We ran DD-RSH-CAM on BaSrHf2O6 (space group R3) (+1.5% shear strain between [0001] and [11-20]) and found that its theoretical band-gap energy is 7.54 eV.
We ran DFT (r2SCAN) on MgSiPAs (space group I2<sub>1</sub>2<sub>1</sub>2<sub>1</sub>) and found that its E<sub>f</sub> is -0.47 eV atom⁻¹.
When InBiTa<sub>2</sub>O<sub>8</sub> (space group P-1) (biaxial ε<sub>∥</sub> = +0.8%, (001) plane) is calculated with optB88-vdW, the theoretical smallest valence-to-conduction band gap at the same k-point is 3.209 eV.
We ran DFT (r2SCAN) on RbCaH<sub>2</sub>F (space group P4/mmm) (ε_[100] = +0.8%, uniaxial) and found that its unit-cell parameter c is 4.459 Å, its mass per unit volume is 2.686 g cm⁻³, its average nearest-neighbour interatomic distance is 2.426 Å, its minimum first-shell distance around Ca is 2.229 Å, its longest center-to-vertex distance in the Ca coordination polyhedron is 2.264 Å and its avg. transverse strain ε<sub>T</sub> is -0.096 %.